{"formula": "ZrTi2O6", "sg": "P1", "xc": "DFT-r2SCAN", "mean Bader basin volume V_Bader of Zr [Å³]": 10.0, "mean Bader basin volume V_Bader of Ti [Å³]": 7.0, "mean Bader basin volume V_Bader of O [Å³]": 12.4}
{"formula": "SrNiAlSi2", "sg": "I-4m2", "xc": "DFT-r2SCAN", "mean Bader basin volume V_Bader of Sr [Å³]": 17.0, "mean Bader basin volume V_Bader of Ni [Å³]": 15.9, "mean Bader basin volume V_Bader of Al [Å³]": 7.2, "mean Bader basin volume V_Bader of Si [Å³]": 23.9}
{"formula": "PtTi4S8", "sg": "C2/m", "xc": "DFT-r2SCAN", "mean Bader basin volume V_Bader of Pt [Å³]": 17.0, "mean Bader basin volume V_Bader of Ti [Å³]": 8.9, "mean Bader basin volume V_Bader of S [Å³]": 23.0}
{"formula": "Y3AlTe6", "sg": "Cmc21", "xc": "r2SCAN+rVV10", "mean Bader basin volume V_Bader of Y [Å³]": 16.9, "mean Bader basin volume V_Bader of Al [Å³]": 8.6, "mean Bader basin volume V_Bader of Te [Å³]": 43.8}
{"formula": "Cs4MnSbCl12", "sg": "P4/mmm", "xc": "r2SCAN+U+rVV10", "mean Bader basin volume V_Bader of Cs [Å³]": 35.3, "mean Bader basin volume V_Bader of Mn [Å³]": 9.5, "mean Bader basin volume V_Bader of Sb [Å³]": 12.4, "mean Bader basin volume V_Bader of Cl [Å³]": 30.7}
{"formula": "Cs4U2V2O13", "sg": "Pmmn", "xc": "DFT-r2SCAN", "mean Bader basin volume V_Bader of Cs [Å³]": 35.2, "mean Bader basin volume V_Bader of U [Å³]": 14.8, "mean Bader basin volume V_Bader of V [Å³]": 7.9, "mean Bader basin volume V_Bader of O [Å³]": 17.6}
{"formula": "WPd6Cu", "sg": "P4/mmm", "xc": "DFT-r2SCAN", "mean Bader basin volume V_Bader of W [Å³]": 13.7, "mean Bader basin volume V_Bader of Pd [Å³]": 15.1, "mean Bader basin volume V_Bader of Cu [Å³]": 11.7}
{"formula": "NiPd4Zn", "sg": "P4/mmm", "xc": "DFT-r2SCAN", "mean Bader basin volume V_Bader of Ni [Å³]": 10.6, "mean Bader basin volume V_Bader of Pd [Å³]": 15.6, "mean Bader basin volume V_Bader of Zn [Å³]": 10.6}
{"formula": "ZrTiRu", "sg": "Cmcm", "xc": "DFT-r2SCAN", "mean Bader basin volume V_Bader of Zr [Å³]": 14.9, "mean Bader basin volume V_Bader of Ti [Å³]": 13.5, "mean Bader basin volume V_Bader of Ru [Å³]": 23.3}
{"formula": "La3BC3", "sg": "Cmcm", "xc": "DFT-r2SCAN", "mean Bader basin volume V_Bader of La [Å³]": 21.4, "mean Bader basin volume V_Bader of B [Å³]": 4.9, "mean Bader basin volume V_Bader of C [Å³]": 20.1}
{"formula": "SrMg2Pt2", "sg": "I4/mmm", "xc": "DFT-r2SCAN", "mean Bader basin volume V_Bader of Sr [Å³]": 18.8, "mean Bader basin volume V_Bader of Mg [Å³]": 6.6, "mean Bader basin volume V_Bader of Pt [Å³]": 37.9}
{"formula": "CaYNi4In2", "sg": "Pmm2", "xc": "DFT-r2SCAN", "mean Bader basin volume V_Bader of Ca [Å³]": 13.5, "mean Bader basin volume V_Bader of Y [Å³]": 16.0, "mean Bader basin volume V_Bader of Ni [Å³]": 14.7, "mean Bader basin volume V_Bader of In [Å³]": 27.0}
{"formula": "K2Zr7Cl18", "sg": "P-1", "xc": "r2SCAN+rVV10", "mean Bader basin volume V_Bader of K [Å³]": 23.0, "mean Bader basin volume V_Bader of Zr [Å³]": 15.2, "mean Bader basin volume V_Bader of Cl [Å³]": 28.2}
{"formula": "LuNi2O4", "sg": "Fd-3m", "xc": "r2SCAN+U", "mean Bader basin volume V_Bader of Lu [Å³]": 13.9, "mean Bader basin volume V_Bader of Ni [Å³]": 8.3, "mean Bader basin volume V_Bader of O [Å³]": 12.2}
{"formula": "Ba2Pt3CuGe4", "sg": "P-4m2", "xc": "DFT-r2SCAN", "mean Bader basin volume V_Bader of Ba [Å³]": 23.6, "mean Bader basin volume V_Bader of Pt [Å³]": 24.3, "mean Bader basin volume V_Bader of Cu [Å³]": 15.8, "mean Bader basin volume V_Bader of Ge [Å³]": 17.7}
{"formula": "RhH", "sg": "Fm-3m", "xc": "DFT-r2SCAN", "mean Bader basin volume V_Bader of Rh [Å³]": 13.5, "mean Bader basin volume V_Bader of H [Å³]": 2.7}